DFT results

| Compound | Symmetry | System | Theory | Remark | Result | experimental value |
|---|---|---|---|---|---|---|
| Ba7Ti8O24 | Pm-3m | (210) face | r2SCAN+rVV10 | - | E_surf 1.27 J/m² | - |
| LaBi2Cu3O3S3 | Pmmn | - | r²SCAN | - | cell volume per atom 16.4 Å^3/atom | - |
| Sr3La5Al4Hf4O24 | R3 | - | r²SCAN | the magnetic order is undecided | largest atomic magnetic moment 0.19 μB; magnetization 0.02 T; energy gain of the FM state over the most stable alternative spin configuration 0.0 meV per magnetic atom | - |
| Na3CrO4 | P-42m | He interstitial defect (He_i) | r²SCAN | in a cell of 16 atoms | ΔV on adding one He atom 3.4 Å^3 | - |
| BaPbBiSbO6 | Pmn2_1 | - | r²SCAN | - | calculated band gap 2.49 eV | - |
| Ag2BiCu4O8 | P2/c | - | r²SCAN | - | formation energy -0.63 eV atom⁻¹ | - |
| Li3Ga5N6 | R3m | (11-20) face | r²SCAN | - | E_surf 1.82 J/m² | - |
| MnSbO4 | Cmmm | - | r2SCAN+U | - | magnetic moment 0.00 μB per atom | - |
| Ba20O19(O2) | I4/m | - | HSE | - | calculated band gap 3.33 eV | - |
| AuAl | P2_1/c | - | r²SCAN | - | magnetic moment 0.00 μB per atom | - |
| Ba4Pb2Ga3Ta3O18 | Imm2 | - | HSE | - | calculated min. direct gap 5.45 eV; calculated E_g (with SOC) 4.94 eV | - |
| YO(OH) | P2_1/m | - | r²SCAN | - | magnetic moment 0.00 μB per atom | - |
| CuAu-ordered InGaSb2 | P-4m2 | - | r2SCAN+rVV10 | - | calculated band gap 0.06 eV | Ga0.5In0.5Sb (alloy, F-43m): band gap 0.34 eV |
| BaIrZn2 | Cmcm | - | r²SCAN | - | magnetic moment 0.00 μB per atom | - |
| CaPbMg14Te16 | P-4m2 | H interstitial defect (H_i) | the study of a defect (r2SCAN, against HSE06's band edges) | - | defect formation energy at mid-gap under the most favorable growth conditions 1.10 eV | - |
| Rb8Sr8BiV7O32 | P1 | element: O | r²SCAN | - | E_f(V_O) at the surface 0.03 eV | - |